Q: What does HSE06 hybrid DFT give for a gold-for-titanium substitution (Au_Ti) in tetragonal SrTiO3 (charge -2, spin 1/2, about C1 symmetry, nucleus: Ti with 6 O at 1.81 to 2.03 Å, 3.92 Å from the atom with the most spin) (remark: hardly checked against measurements for such a metal; this charge is never the stable one; some of the distortion may be the host's own)?
A: The ⁴⁷Ti hyperfine matrix eigenvalue with the smallest absolute value is -6.45 MHz, the principal titanium-47 hyperfine parameter of intermediate magnitude is -6.68 MHz, the ⁴⁷Ti hyperfine matrix eigenvalue with the largest absolute value is -10.0 MHz and the a_iso^core(⁴⁷Ti) is 1.54 MHz.

Task: estimate the optB86b-vdW on r2SCAN geometries result for a neutral missing nickel atom (v_Ni) in Ni2Si (Pnma) (rich limits set by the pure elements or spontaneous vacancies, ignoring other compounds) (remark: not checked against measurements).
Answer: defect formation energy (Ni-rich) 1.16 eV and defect formation energy (Si-rich) 0.36 eV

Q: What does CCSD(T)//ωB97X-D3(BJ) give for gaseous AuCl2 (name: gold dichloride)?
A: The adiabatic electron affinity is 4.57 eV.

Q: What does DD-r2SCAN give for interstitial O in cubic Y2O3 (Ia-3) (net spin 1 μB at charge -1 and 0 μB at charge -2) (remark: one charge is never the lowest (negative U); the host also self-traps holes; from an extrapolated curve; such barriers missed their lab check, and real ones can be far lower)?
A: The classical h⁺ capture barrier (CCD curve crossing, q_initial = -2) is 0.23 eV.